DFT results

Calculations on a surface Ge atom (bonded to 3 Ge, and to Si of the adsorbate; 0.4 Å below the adsorbate-free surface's top heavy atom) beside the adsorbed product of the step SiH3(NiPr2) → SiH3* + NiPr2* on bare Ge(100) p(2×2) surface with tilted dimers (at a coverage of 0.78/nm²) with HSE06 ΔSCF on r²SCAN+rVV10 geometries (remark: its lab check passed, but had no case like this; a 3p hole stands in for the 3d one; the product may have lower forms) yield a binding energy Eb of the germanium 3d5/2 level with respect to the vacuum level of the surface without adsorbates (calibrated to one measured line) of 33.70 eV and a Ge 3d5/2 core-level shift with respect to the substrate line of -0.12 eV. With HSE06 ΔSCF on r²SCAN+rVV10 geometries, we obtain for a surface Ge atom (bonded to 2 Si and Ge, and to F of the adsorbate; 0.5 Å below the adsorbate-free surface's top heavy atom) beside reacted SF6 (split into F3S (on Ge), F (on Ge) and 2 × F (on Si)) on buckled-dimer Si₀.₅Ge₀.₅(100)p(2×2) surface without adsorbates (at a coverage of 0.82/nm²) (remark: its lab check passed, but had no case like this; one random arrangement of the alloy; a 3p hole stands in for the 3d one; other products may be lower) a binding energy Eb of the germanium 3d5/2 level with respect to the vacuum level of the surface without adsorbates (calibrated to one measured line) of 34.69 eV and a Ge 3d5/2 core-level shift with respect to the substrate line of 0.75 eV.